SnSi2Ge2 [Cm] by LDA (remark: doubtful: it includes the strain energy of another functional's geometry) → energy of mixing from SnSi4 and SnGe4 in the C2/m structure 14.53 meV/atom